Computed values

Compound & Symmetry & Theory & Remark & Result \\
\hline
HfZrGe2O8 & I-4m2, tetragonal & DFT (r2SCAN) & signs depend on the cell's orientation & piezoelectric charge constant (d15) 0.4 pC/N; piezoelectric charge constant (d31) 0.0 pC/N \\
calcium lanthanum hafnium oxide (CaLa2HfO6) & R3, rhombohedral & DFT (r2SCAN) & signs depend on the cell's orientation & piezoelectric charge constant (d11) -0.6 pC/N; piezoelectric charge constant (d14) -0.5 pC/N; piezoelectric charge constant (d15) -9.1 pC/N; piezoelectric charge constant (d22) -0.9 pC/N; piezoelectric charge constant (d31) 1.5 pC/N; piezoelectric charge constant (d33) -19.0 pC/N \\
potassium cadmium oxide (K6CdO4) & P6_3mc, hexagonal & DFT (r2SCAN) & signs depend on the cell's orientation & piezoelectric charge constant (d15) 5.4 pC/N; piezoelectric charge constant (d31) 2.6 pC/N; piezoelectric charge constant (d33) -5.8 pC/N \\
defect chalcopyrite ZnGa2Se4 & I-4 & DFT (r2SCAN) & signs depend on the cell's orientation & piezoelectric charge constant (d14) 1.3 pC/N; piezoelectric charge constant (d15) 0.6 pC/N; piezoelectric charge constant (d31) 0.2 pC/N; piezoelectric charge constant (d36) 2.1 pC/N \\